Simulation summary

Cu8 Pd1 Pt1 [P4/m]; r²SCAN+SOC; E<sub>form</sub>: -0.08 eV per atom
RbKTl2Ag4Te4 [C2/m]; SevenNet-l3i5 (machine-learned potential); E<sub>form</sub>: -0.45 eV per atom
IrB2 [P63/mmc]; r2SCAN meta-GGA; E<sub>form</sub>: -0.06 eV per atom
Bi1 In6 Sb1 Te4 [C2/m]; DFT (PBEsol); E<sub>form</sub>: -0.19 eV per atom